Computed values

crystal; symmetry; case; theory; result
Ag5Cu3; P2/m; (001) in-plane biaxial strain of +0.8%; r²SCAN; "longest distance from Cu to its first shell of neighbours 3.150 Å; strain normal to the (001) plane -0.966 %"
wurtz-kesterite copper zinc silicon sulfide; -; uniaxially strained by -0.5% along [100]; HSE06; longest distance from Cu to its first shell of neighbours 2.377 Å
wurtzite-stannite copper zinc germanium sulfide; Pmn2_1; uniaxially strained by +0.8% along [010]; r²SCAN; "longest distance from Cu to its first shell of neighbours 2.306 Å; mean transverse strain -0.232 %"
RuAgCu2; P2/m; (001) in-plane biaxial strain of +3.6%; r²SCAN; "longest distance from Cu to its first shell of neighbours 2.770 Å; strain normal to the (001) plane -2.665 %"
V2Cu3Ni3; Pmmm; uniaxially strained by +3.6% along [010]; PBEsol; "longest distance from Cu to its first shell of neighbours 2.667 Å; mean transverse strain -1.429 %"
La2CuN3; Immm; (100) in-plane biaxial strain of -1.2%; r²SCAN; "longest distance from Cu to its first shell of neighbours 1.971 Å; strain normal to the (100) plane 0.942 %"
Cu2Ni3Sn2; C2/m; at 3 GPa; r²SCAN; "longest distance from Cu to its first shell of neighbours 2.761 Å; change in volume -2.546 %"
orthorhombic copper germanide; -; (001) in-plane biaxial strain of -1%; r²SCAN; "longest distance from Cu to its first shell of neighbours 2.687 Å; strain normal to the (001) plane 1.225 %"